ordered GaP0.8Sb0.2(100) surface [No. 82], 4.4 Å film
functional: PET-OMAD-S+D3(BJ) (machine-learned potential)
γ_surf: 1.39 J m-2

Cs2TlSb(100) surface [No. 44], 9.2 Å film
functional: r2SCAN+rVV10+SOC
remark: doubtful: it includes the strain energy of another functional's geometry
γ_surf: 0.30 J m-2

Hf3Al2(100) surface [No. 136], 3.7 Å film
functional: r²SCAN
γ_surf: 2.16 J m-2

TaRu2Fe(110) surface [No. 225], 6.5 Å film
functional: PBEsol+SOC
γ_surf: 2.76 J m-2

Pd2P(111) surface [No. 225], 13.0 Å film
functional: r²SCAN
γ_surf: 0.81 J m-2

K2Li2SnTe4(110) surface [No. 42], 17.3 Å film
functional: LDA
remark: doubtful: it includes the strain energy of another functional's geometry
γ_surf: 0.35 J m-2

CrSi2-type tantalum digermanide(0001) surface, 11.2 Å film
functional: r²SCAN
γ_surf: 1.87 J m-2

Hf2Pt3 [I4/mmm], (001) surface, 7.3 Å film
functional: GGA-PBEsol
γ_surf: 2.27 J m-2

Pt4Ni3Sn(100) surface [No. 139], 9.7 Å film
functional: GGA-PBEsol
γ_surf: 2.08 J m-2

Cu4Al(010) surface [No. 11], 8.3 Å film
functional: EAM (force field)
γ_surf: 1.22 J m-2

TiNb2N3(11-20) surface [No. 187], 8.7 Å film
functional: HSE
remark: doubtful: it includes the strain energy of another functional's geometry
γ_surf: 2.94 J m-2

magnesium boron nitride (Mg3BN3) [No. 123], (110) face, 10.9 Å film
functional: optB88-vdW
remark: doubtful: it includes the strain energy of another functional's geometry
γ_surf: 0.87 J m-2